crystal  symmetry  method  result
insizwaite (PtBi₂)  -  r2SCAN+rVV10  bulk modulus K 98 GPa
Cs2PdP2  Cmcm  r2SCAN  magnetic moment 0.00 μ_B/atom